DFT-r2SCAN gives Be$_{9}$C$_{3}$N$_{2}$ (space group P2/m, monoclinic) a bulk modulus of 206 GPa.